First-principles data

Nb3BiO9 (P21/m)
functional: HSE06
computed band gap: 3.42 eV